Calculated properties

Q: What does HSE06 give for P on Si's site next to a vacancy of O in ZrSiO4 (I41/amd) (in its lowest form at each charge) (remark: the supercell may bias an open shell's anisotropy; not checked against measurements)?
A: The lowest principal elastic dipole moment at charge 0 (positive sign: defect expands the lattice) is -3.6 eV, the second-largest principal component of the elastic dipole tensor for charge state 0 (positive if the defect expands the lattice) is -0.6 eV and the maximum eigenvalue of the elastic dipole tensor Pij for q = 0 (positive = expansive) is 1.5 eV.

Q: What does DD-r²SCAN give for a N–Hf defect pair (N_O–Hf_La) in A-La2O3 (ground-state structure at each charge state q) (remark: the supercell may bias an open shell's anisotropy; not checked against measurements)?
A: The lowest principal value of the defect elastic dipole, q = +3, Fermi energy at the valence-band maximum (expansion positive) is -0.1 eV, the intermediate principal value of the elastic dipole tensor (positive = expansive) for charge state +3, Fermi level at the VBM is 1.6 eV and the highest principal component of the elastic dipole tensor, P_max (charge state +3, Fermi level at the valence band maximum, positive for expansion of the host) is 3.8 eV.

Q: What does HSE06 give for a Re substitutional on Al (Re_Al) in alpha-Al2O3 (ground-state structure at each charge state q) (remark: the supercell may bias an open shell's anisotropy; not checked against measurements)?
A: The lowest principal value of the defect elastic dipole, q = +1, Fermi energy at the valence-band maximum (expansion positive) is 10.4 eV, the intermediate principal value of the elastic dipole tensor (positive = expansive) for charge state +1, Fermi level at the VBM is 10.4 eV and the highest principal component of the elastic dipole tensor, P_max (charge state +1, Fermi level at the valence band maximum, positive for expansion of the host) is 17.3 eV.

Task: estimate the r²SCAN result for a Zn–Na defect pair (Zn_Cu–Na_Cu) in cuprite (Cu2O) (ground-state structure at each charge state q) (remark: not checked against measurements).
Answer: lowest principal value of the defect elastic dipole, q = -1, Fermi energy at the valence-band maximum (expansion positive) 1.7 eV, intermediate principal value of the elastic dipole tensor (positive = expansive) for charge state -1, Fermi level at the VBM 2.3 eV and highest principal component of the elastic dipole tensor, P_max (charge state -1, Fermi level at the valence band maximum, positive for expansion of the host) 3.0 eV

Task: estimate the DD-r²SCAN result for a substitutional Tc dopant (Tc_Ge) in diamond-cubic Ge (#227) (ground-state structure at each charge state q).
Answer: lowest principal elastic dipole moment at charge 0 (positive sign: defect expands the lattice) -0.3 eV, second-largest principal component of the elastic dipole tensor for charge state 0 (positive if the defect expands the lattice) -0.3 eV and maximum eigenvalue of the elastic dipole tensor Pij for q = 0 (positive = expansive) 0.6 eV

Q: What does DD-r²SCAN give for a vacancy–Ti defect pair (Va_O–Ti_Hf) in zircon-type HfSiO4 (ground-state structure at each charge state q) (remark: the supercell may bias an open shell's anisotropy; not checked against measurements)?
A: The lowest principal value of the defect elastic dipole, q = +1, Fermi energy at the valence-band maximum (expansion positive) is -9.4 eV, the intermediate principal value of the elastic dipole tensor (positive = expansive) for charge state +1, Fermi level at the VBM is 0.0 eV and the highest principal component of the elastic dipole tensor, P_max (charge state +1, Fermi level at the valence band maximum, positive for expansion of the host) is 8.4 eV.

Q: What does DD-r²SCAN give for a P–Mg defect pair (P_Si–Mg_Si) in alpha-quartz SiO2 (#154) (ground-state structure at each charge state q) (remark: not checked against measurements)?
A: The lowest principal value of the defect elastic dipole, q = -1, Fermi energy at the valence-band maximum (expansion positive) is -2.4 eV, the intermediate principal value of the elastic dipole tensor (positive = expansive) for charge state -1, Fermi level at the VBM is 0.3 eV and the highest principal component of the elastic dipole tensor, P_max (charge state -1, Fermi level at the valence band maximum, positive for expansion of the host) is 8.1 eV.

Q: What does DD-r²SCAN give for a vacancy–Ga defect pair (Va_Mg–Ga_Mg) in periclase (MgO) (ground-state structure at each charge state q) (remark: the supercell may bias an open shell's anisotropy; not checked against measurements)?
A: The lowest principal value of the defect elastic dipole, q = +1, Fermi energy at the valence-band maximum (expansion positive) is -0.7 eV, the intermediate principal value of the elastic dipole tensor (positive = expansive) for charge state +1, Fermi level at the VBM is 1.6 eV and the highest principal component of the elastic dipole tensor, P_max (charge state +1, Fermi level at the valence band maximum, positive for expansion of the host) is 2.8 eV.

Task: estimate the DD-r²SCAN result for a H–Hf defect pair (H_i–Hf_Y) in cubic Y2O3 (ground-state structure at each charge state q) (remark: not checked against measurements).
Answer: lowest principal elastic dipole moment at charge 0 (positive sign: defect expands the lattice) -7.1 eV, second-largest principal component of the elastic dipole tensor for charge state 0 (positive if the defect expands the lattice) -5.1 eV and maximum eigenvalue of the elastic dipole tensor Pij for q = 0 (positive = expansive) -2.6 eV

Task: estimate the HSEsol result for a Ta–Sc defect pair (Ta_Hf–Sc_Hf) in monoclinic HfO2 (ground-state structure at each charge state q) (remark: the supercell may bias an open shell's anisotropy; not checked against measurements).
Answer: lowest principal value of the defect elastic dipole, q = -1, Fermi energy at the valence-band maximum (expansion positive) -5.4 eV, intermediate principal value of the elastic dipole tensor (positive = expansive) for charge state -1, Fermi level at the VBM -2.4 eV and highest principal component of the elastic dipole tensor, P_max (charge state -1, Fermi level at the valence band maximum, positive for expansion of the host) 3.1 eV

Q: What does r²SCAN give for a Sn–P defect pair (Sn_In–P_In) in zinc-blende InP (#216) (ground-state structure at each charge state q) (remark: the pair may not be bound)?
A: The lowest principal value of the defect elastic dipole, q = +3, Fermi energy at the valence-band maximum (expansion positive) is -3.5 eV, the intermediate principal value of the elastic dipole tensor (positive = expansive) for charge state +3, Fermi level at the VBM is -3.3 eV and the highest principal component of the elastic dipole tensor, P_max (charge state +3, Fermi level at the valence band maximum, positive for expansion of the host) is -3.0 eV.

Task: estimate the HSE06 result for a Ni–Zn defect pair (Ni_i–Zn_Si) in diamond cubic Si (ground-state structure at each charge state q) (remark: the spin is unsure).
Answer: lowest principal elastic dipole moment at charge 0 (positive sign: defect expands the lattice) 0.8 eV, second-largest principal component of the elastic dipole tensor for charge state 0 (positive if the defect expands the lattice) 0.8 eV and maximum eigenvalue of the elastic dipole tensor Pij for q = 0 (positive = expansive) 9.5 eV

Task: estimate the r²SCAN result for a vacancy–Si defect pair (Va_O–Si_Al) in rhombohedral LaAlO3 (#167) (ground-state structure at each charge state q) (remark: rough, as the host's stress is far from linear; the pair may not be bound; not checked against measurements).
Answer: lowest principal value of the defect elastic dipole, q = +3, Fermi energy at the valence-band maximum (expansion positive) -3.3 eV, intermediate principal value of the elastic dipole tensor (positive = expansive) for charge state +3, Fermi level at the VBM -1.8 eV and highest principal component of the elastic dipole tensor, P_max (charge state +3, Fermi level at the valence band maximum, positive for expansion of the host) 1.3 eV

Q: What does DD-r²SCAN give for Mg on Si's site next to a vacancy of Si in 4H-SiC (P63mc) (in its lowest form at each charge) (remark: the spin is unsure; not checked against measurements)?
A: The lowest principal value of the defect elastic dipole, q = +1, Fermi energy at the valence-band maximum (expansion positive) is 2.3 eV, the intermediate principal value of the elastic dipole tensor (positive = expansive) for charge state +1, Fermi level at the VBM is 16.2 eV and the highest principal component of the elastic dipole tensor, P_max (charge state +1, Fermi level at the valence band maximum, positive for expansion of the host) is 21.3 eV.

Q: What does DD-r²SCAN give for a Ge–C defect pair (Ge_Si–C_Si) in beta-Si3N4 (#176) (ground-state structure at each charge state q) (remark: not checked against measurements)?
A: The lowest principal value of the defect elastic dipole, q = -2, Fermi energy at the valence-band maximum (expansion positive) is -1.7 eV, the intermediate principal value of the elastic dipole tensor (positive = expansive) for charge state -2, Fermi level at the VBM is -0.5 eV and the highest principal component of the elastic dipole tensor, P_max (charge state -2, Fermi level at the valence band maximum, positive for expansion of the host) is 14.9 eV.

Q: What does DD-r²SCAN give for Mg on In's site next to a vacancy of In in bixbyite In2O3 (Ia-3) (in its lowest form at each charge) (remark: the pair may not be bound; the supercell may bias an open shell's anisotropy; not checked against measurements)?
A: The lowest principal value of the defect elastic dipole, q = -3, Fermi energy at the valence-band maximum (expansion positive) is 3.4 eV, the intermediate principal value of the elastic dipole tensor (positive = expansive) for charge state -3, Fermi level at the VBM is 4.2 eV and the highest principal component of the elastic dipole tensor, P_max (charge state -3, Fermi level at the valence band maximum, positive for expansion of the host) is 9.6 eV.

Q: What does r²SCAN give for interstitial vanadium in BN (#216) (at the energy minimum of the migration path) (remark: a rival form or path lies close; not checked against measurements)?
A: The lowest principal value of the defect elastic dipole, q = +2, Fermi energy at the valence-band maximum (expansion positive) is 31.8 eV, the intermediate principal value of the elastic dipole tensor (positive = expansive) for charge state +2, Fermi level at the VBM is 54.3 eV and the highest principal component of the elastic dipole tensor, P_max (charge state +2, Fermi level at the valence band maximum, positive for expansion of the host) is 54.3 eV.

Q: What does HSE06 give for an Ir substitutional on Zn (Ir_Zn) in wurtzite ZnO (#186) (ground-state structure at each charge state q) (remark: not checked against measurements)?
A: The lowest principal value of the defect elastic dipole, q = +2, Fermi energy at the valence-band maximum (expansion positive) is 6.6 eV, the intermediate principal value of the elastic dipole tensor (positive = expansive) for charge state +2, Fermi level at the VBM is 9.6 eV and the highest principal component of the elastic dipole tensor, P_max (charge state +2, Fermi level at the valence band maximum, positive for expansion of the host) is 15.3 eV.

Task: estimate the HSE06 result for O on As's site next to Sn on Ga's site in zinc-blende GaAs (F-43m) (in its lowest form at each charge).
Answer: lowest principal elastic dipole moment at charge 0 (positive sign: defect expands the lattice) -10.3 eV, second-largest principal component of the elastic dipole tensor for charge state 0 (positive if the defect expands the lattice) -10.3 eV and maximum eigenvalue of the elastic dipole tensor Pij for q = 0 (positive = expansive) 5.0 eV

Q: What does r²SCAN give for F on O's site next to Sc on Hf's site in HfZrO4 (Pc) (an ordered alloy, in its lowest form at each charge) (remark: not checked against measurements)?
A: The lowest principal value of the defect elastic dipole, q = -2, Fermi energy at the valence-band maximum (expansion positive) is -0.7 eV, the intermediate principal value of the elastic dipole tensor (positive = expansive) for charge state -2, Fermi level at the VBM is 12.5 eV and the highest principal component of the elastic dipole tensor, P_max (charge state -2, Fermi level at the valence band maximum, positive for expansion of the host) is 14.6 eV.

Q: What does PBEsol give for interstitial Br (Br_i) in zinc-blende ZnS (#216) (at the energy minimum of the migration path) (remark: not checked against measurements)?
A: The lowest principal value of the defect elastic dipole, q = +1, Fermi energy at the valence-band maximum (expansion positive) is 12.2 eV, the intermediate principal value of the elastic dipole tensor (positive = expansive) for charge state +1, Fermi level at the VBM is 14.8 eV and the highest principal component of the elastic dipole tensor, P_max (charge state +1, Fermi level at the valence band maximum, positive for expansion of the host) is 22.2 eV.

Q: What does HSE06 give for an O–Hf defect pair (O_i–Hf_Ga) in beta-Ga2O3 (#12) (ground-state structure at each charge state q) (remark: not checked against measurements)?
A: The lowest principal value of the defect elastic dipole, q = -1, Fermi energy at the valence-band maximum (expansion positive) is 16.8 eV, the intermediate principal value of the elastic dipole tensor (positive = expansive) for charge state -1, Fermi level at the VBM is 22.8 eV and the highest principal component of the elastic dipole tensor, P_max (charge state -1, Fermi level at the valence band maximum, positive for expansion of the host) is 23.5 eV.

Q: What does DD-r²SCAN give for a Cd–Cd defect pair (Cd_Ga–Cd_Ga) in hexagonal GaN (ground-state structure at each charge state q) (remark: not checked against measurements)?
A: The lowest principal value of the defect elastic dipole, q = -1, Fermi energy at the valence-band maximum (expansion positive) is 18.3 eV, the intermediate principal value of the elastic dipole tensor (positive = expansive) for charge state -1, Fermi level at the VBM is 23.2 eV and the highest principal component of the elastic dipole tensor, P_max (charge state -1, Fermi level at the valence band maximum, positive for expansion of the host) is 24.9 eV.

Task: estimate the DD-r²SCAN result for a cadmium divacancy (Va_Cd–Va_Cd) in zinc-blende CdTe (#216) (ground-state structure at each charge state q) (remark: the pair may not be bound; not checked against measurements).
Answer: lowest principal value of the defect elastic dipole, q = -3, Fermi energy at the valence-band maximum (expansion positive) -14.4 eV, intermediate principal value of the elastic dipole tensor (positive = expansive) for charge state -3, Fermi level at the VBM -12.4 eV and highest principal component of the elastic dipole tensor, P_max (charge state -3, Fermi level at the valence band maximum, positive for expansion of the host) -11.6 eV

Q: What does r²SCAN give for a Ge–B defect pair (Ge_C–B_C) in C (#227) (ground-state structure at each charge state q)?
A: The lowest principal value of the defect elastic dipole, q = +1, Fermi energy at the valence-band maximum (expansion positive) is 22.0 eV, the intermediate principal value of the elastic dipole tensor (positive = expansive) for charge state +1, Fermi level at the VBM is 40.3 eV and the highest principal component of the elastic dipole tensor, P_max (charge state +1, Fermi level at the valence band maximum, positive for expansion of the host) is 40.3 eV.

Task: estimate the HSE06 result for an Y–Sc defect pair (Y_Al–Sc_Al) in wurtzite AlN (#186) (ground-state structure at each charge state q) (remark: not checked against measurements).
Answer: lowest principal elastic dipole moment at charge 0 (positive sign: defect expands the lattice) 17.9 eV, second-largest principal component of the elastic dipole tensor for charge state 0 (positive if the defect expands the lattice) 29.5 eV and maximum eigenvalue of the elastic dipole tensor Pij for q = 0 (positive = expansive) 30.2 eV

Q: What does HSE06 give for interstitial Sn (Sn_i) in CaF2 (#225) (at the energy minimum of the migration path) (remark: depends on the cell's size; a rival form or path lies close; not checked against measurements)?
A: The lowest principal value of the defect elastic dipole, q = +2, Fermi energy at the valence-band maximum (expansion positive) is 15.4 eV, the intermediate principal value of the elastic dipole tensor (positive = expansive) for charge state +2, Fermi level at the VBM is 15.4 eV and the highest principal component of the elastic dipole tensor, P_max (charge state +2, Fermi level at the valence band maximum, positive for expansion of the host) is 17.6 eV.

Task: estimate the DD-r²SCAN result for a Cr substitutional on Ge (Cr_Ge) in argutite (GeO2) (ground-state structure at each charge state q) (remark: the supercell may bias an open shell's anisotropy; not checked against measurements).
Answer: lowest principal value of the defect elastic dipole, q = +1, Fermi energy at the valence-band maximum (expansion positive) -2.7 eV, intermediate principal value of the elastic dipole tensor (positive = expansive) for charge state +1, Fermi level at the VBM 0.0 eV and highest principal component of the elastic dipole tensor, P_max (charge state +1, Fermi level at the valence band maximum, positive for expansion of the host) 2.1 eV

Q: What does RPBE give for a Ni substitutional on Zr (Ni_Zr) in B1 ZrN (remark: not checked against measurements)?
A: The P_min, lowest principal value of the elastic dipole tensor Pij (P > 0 for expansion) is -2.1 eV, the P2, elastic dipole tensor eigenvalue with P1 ≤ P2 ≤ P3 (positive for expansion) is -2.1 eV and the largest principal value of the elastic dipole tensor (positive for lattice expansion) is 2.4 eV.

Task: estimate the HSE06 result for a Zn–Si defect pair (Zn_Ga–Si_In) in CuAu-type InGaAs2 (ordered alloy, lowest-energy configuration for each charge state) (remark: not checked against measurements).
Answer: lowest principal elastic dipole moment at charge 0 (positive sign: defect expands the lattice) -7.4 eV, second-largest principal component of the elastic dipole tensor for charge state 0 (positive if the defect expands the lattice) -5.9 eV and maximum eigenvalue of the elastic dipole tensor Pij for q = 0 (positive = expansive) -5.5 eV

Task: estimate the r²SCAN result for the Mg–vacancy pair (Va_Nb–Mg_Nb) in bcc Nb (at the energy minimum of the migration path) (remark: a rival form or path lies close; the same calculation in PBEsol missed its lab check).
Answer: P_min, lowest principal value of the elastic dipole tensor Pij (P > 0 for expansion) -10.0 eV, P2, elastic dipole tensor eigenvalue with P1 ≤ P2 ≤ P3 (positive for expansion) -4.0 eV and largest principal value of the elastic dipole tensor (positive for lattice expansion) -4.0 eV